Simulation summary

| crystal | space group | case | method | remark | result |
|---|---|---|---|---|---|
| InGa$_3$P$_2$Sb$_2$ | R3m | - | PET-MAD-S 1.6 (machine-learned potential) | without LO-TO splitting | top zone-centre optical mode 349 1/cm |
| Cd2Sn2S3Te | Pmmm | - | DFT-PBE | - | longest Te–neighbour distance in the first coordination sphere 3.014 Å |
| Cd$_2$HgS$_2$Se | P3m1 | -0.8% biaxial strain in the (0001) plane | DFT-PBE | - | average volume per atom 27.4 Å³/atom |
| ScGaAl2N4 | Pm | - | DFT-PBE | - | Voigt–Reuss–Hill shear modulus 81.41 GPa; isotropic Young's modulus in the Voigt–Reuss–Hill (VRH) scheme 210.5 GPa; Hill-averaged Poisson ratio 0.293; longitudinal sound velocity v$_l$ (polycrystalline) 8.411 km s⁻¹; isotropic aggregate V$_S$ 4.554 km s⁻¹ |
| tetragonal BaTiO3 | P4mm | +1.5% biaxial strain in the (001) plane | PET-OMAD-S (machine-learned potential) | - | strain energy per atom 4.830 meV per atom; mean biaxial stress (tension positive) 3.989 GPa |
| MgCd$_2$ZnO$_4$ | P3m1 | - | AM05 | - | directionally averaged hole effective mass (harmonic mean) 0.335 m₀ |
| Al$_4$P$_2$AsSb | Pmm2 | -3% biaxial strain in the (010) plane, other dimensions held | GFN1-xTB (tight binding) | - | strain energy per atom 21.11 meV per atom; mean biaxial stress (tension positive) -5.530 GPa |
| NiPtF6 | R-3 | +1.5% biaxial strain in the (0001) plane | PET-OMat-S (machine-learned potential) | - | strain energy per atom 0.743 meV per atom; mean biaxial stress (tension positive) 0.595 GPa |
| Zn3Sb2 | P42/nmc | - | PET-OMat-S (machine-learned potential) | without LO-TO splitting | top zone-centre optical mode 187 1/cm |
| Cu$_9$CeMg$_2$ | P6$_3$/mmc, #194 | - | DFT (LDA) | - | electronic density of states near the Fermi level (within about 0.4 eV) 0.886 states/eV per atom |
| GeBi$_4$Te$_7$ | P$\bar{3}$m1 | -1.5% uniaxial strain along [1-100] | rVV10 | without LO-TO splitting | top zone-centre optical mode 140 1/cm |
| CdMnTe$_2$ | Cm | - | DFT (r2SCAN) | - | highest spin magnetic moment among all atomic sites 4.314 μ_B |
| Nb$_4$Te$_3$ | R$\bar{3}$m | on the lattice of Bi4Te3 | r2SCAN+rVV10 | - | calculated electronic band gap 0.00 eV |
| In4S5Se | C2 | +1% uniaxial strain along [100], other dimensions held | PET-OMAD-S (machine-learned potential) | - | strain energy per atom 0.800 meV per atom; σ$_{uniaxial}$ (tensile > 0) 1.121 GPa |
| Hg$_7$ZnSe$_3$Te$_5$ | R3m | +0.75% biaxial strain in the (0001) plane | DFT-PBEsol | - | strain energy per atom 0.843 meV per atom; mean biaxial stress (tension positive) 0.582 GPa |
| Ni$_4$Cu$_3$In$_7$ | P3m1 | - | PET-OMat-S (machine-learned potential) | - | average volume per atom 20.1 Å³/atom |